DFT results

rhombohedral ordered Sn0.5Ge0.5 in R-3m, no. 166 | GGA-PBE | bulk modulus B0: 42 GPa
monoclinic ScCu3In2O6 in C2/m, no. 12 | SevenNet-l3i5 (machine-learned potential) | bulk modulus B0: 122 GPa
tetragonal TaZrC2 in P4/mmm, no. 123 | MACE-MPA-0 (machine-learned potential) | bulk modulus B0: 329 GPa
trigonal BaBrI in P3m1, no. 156 | rev-vdW-DF2 | bulk modulus B0: 12 GPa
MgGeN2 in R-3m, on the lattice of MgSnN2 | PET-OMat-S+D3(BJ) (machine-learned potential) | bulk modulus B0: 77 GPa
tetragonal Mn2Co3Ni3 in P4mm, no. 99 | SevenNet-0 (machine-learned potential) | bulk modulus B0: 106 GPa
Ca2TiSnO6 in Pmm2 | rigid-ion Morse (force field) (remark: doubtful: the cell is unstable against strain in DFT) | bulk modulus B0: 167 GPa
trigonal ZrNb3Mo2N6 in P3m1, no. 156 | PET-OMAD-S (machine-learned potential) | bulk modulus B0: 303 GPa
rhombohedral SnPbSi6 in R3m, no. 160 | GGA-PBE | bulk modulus B0: 65 GPa
hexagonal Ca6GaN5 in P6_3/mcm, no. 193, using the Sr6GaN5 cell parameters | r²SCAN+D3(BJ) | bulk modulus B0: 31 GPa
monoclinic YSc2AlN4 in Cm, no. 8 | PET-OMAD-S (machine-learned potential) | bulk modulus B0: 177 GPa
rhombohedral InAlAsSb in R3m, no. 160, using the InGaAsSb cell parameters | DFT-LDA | bulk modulus B0: 59 GPa
hexagonal Ge3Sb4 in P6_3/m, no. 176 | PET-OMat-S (machine-learned potential) | bulk modulus B0: 25 GPa
cubic titanium(IV) carbide | GGA-PBE | bulk modulus B0: 252 GPa; vs experiment: bulk modulus = 242 GPa (cubic, polycrystal, 293 K)
trigonal AISe in P3m1, no. 156 | PET-OMat-S (machine-learned potential) | bulk modulus B0: 41 GPa; vs experiment: AgInSe2 (chalcopyrite, I-42d): bulk modulus = 42 GPa
CsRbAgInCl6 in F-43m | PET-MAD-S 1.6 (machine-learned potential) | bulk modulus B0: 30 GPa